[DFT-r2SCAN] MoNbW (C2/m): mean Bader charge (Nb) = 0.63 e, mean Bader charge (W) = -0.46 e, mean Bader charge (Mo) = -0.17 e
[DFT-r2SCAN] O8P2PbZr (C2/m): mean Bader charge (Pb) = 1.59 e, mean Bader charge (Zr) = 2.80 e, mean Bader charge (P) = 3.89 e, mean Bader charge (O) = -1.52 e
[DFT-r2SCAN] Gd2W4O15 (P-1): mean Bader charge (Gd) = 2.31 e, mean Bader charge (W) = 3.02 e, mean Bader charge (O) = -1.11 e
[DFT-r2SCAN] LaIrF6 (Fm-3m): mean Bader charge (La) = 2.40 e, mean Bader charge (Ir) = 1.82 e, mean Bader charge (F) = -0.70 e
[r2SCAN+U] Cr3Mn3O16Ti2 (P1): mean Bader charge (Mn) = 2.00 e, mean Bader charge (Cr) = 2.07 e, mean Bader charge (Ti) = 2.40 e, mean Bader charge (O) = -1.06 e
[DFT-r2SCAN] MgO4Te (Pnc2): mean Bader charge (Mg) = 1.78 e, mean Bader charge (Te) = 3.45 e, mean Bader charge (O) = -1.31 e
[DFT-r2SCAN] K3O6Pm2Pr (C2/m): mean Bader charge (K) = 0.81 e, mean Bader charge (Pr) = 2.11 e, mean Bader charge (Pm) = 2.10 e, mean Bader charge (O) = -1.46 e
[DFT-r2SCAN] Pd2ScZr2 (P4/mbm): mean Bader charge (Sc) = 1.19 e, mean Bader charge (Zr) = 1.32 e, mean Bader charge (Pd) = -1.92 e